{"compound": "regular-density glassy SiO2 (structure created by bond switching)", "system": "reaction Si-O + HCl → Si-Cl + H-O of one molecule with one Si-O bond, final state, r(Si–O) = 1.63 Å before reaction, one bond chosen for a low product energy, attacked SiO_4, leaving OSi_2, angle to the bond 130°", "method": "r²SCAN+rVV10", "remark": "the glass is a bond-switching model", "Bader charge on Si at the site of attack [e]": 3.21, "partial charge (Bader) on the leaving O [e]": -1.47, "Bader charge on the Cl atom of the molecule [e]": -0.76, "Bader charge on the transferred H atom [e]": 0.66}
{"compound": "non-crystalline SiOCN with 11 atom % H (represented by Si40O40N18C10H14)", "system": "reaction Si-C + H2S → Si-SH + H-C of one molecule with one Si-C bond, at one 2.03 Å bond picked for a low transition state, with the attacked Si bonded to 1 O, 1 N and 2 C, and the leaving C to 4 Si at angles of 99°, 115° and 116° to the bond, before the molecule comes", "method": "r²SCAN+rVV10", "remark": "the glass is a bond-switching model", "Bader charge on Si at the site of attack [e]": 2.93, "partial charge (Bader) on the leaving C [e]": -2.69}
{"compound": "Si4O5N2 in non-crystalline form", "system": "reaction Si-O + HCl → Si-Cl + H-O of one molecule with one Si-O bond, reactant complex at a single typical site: bond length 1.64 Å, Si under attack with 3 O and 1 N neighbors, departing O with 2 Si neighbors and a bond angle of 117°", "method": "r²SCAN+rVV10", "remark": "a learned potential made the glass", "Bader charge on Si at the site of attack [e]": 3.23, "partial charge (Bader) on the leaving O [e]": -1.64, "Bader charge on the Cl atom of the molecule [e]": -0.31, "Bader charge on the transferred H atom [e]": 0.32}